crystal & method & remark & result \\
\hline
amorphous B69Si26P5 oxide & r2SCAN meta-GGA & a learned potential made the glass & static dielectric constant 3.71 \\
88.9SiO$_2$-11.1La$_2$O$_3$ glass (mol%) & r2SCAN meta-GGA & a learned potential made the glass & formation energy -3.072 eV/atom \\
50.4Al$_2$O$_3$-25.6SiO$_2$-24.1ZrO$_2$ glass (mol%) & r2SCAN meta-GGA & a learned potential made the glass & static dielectric constant 10.5 \\
Ge$_{10}$Te$_{30}$Se$_{60}$ glass & r2SCAN meta-GGA & a learned potential made the glass & static dielectric constant 17.1 \\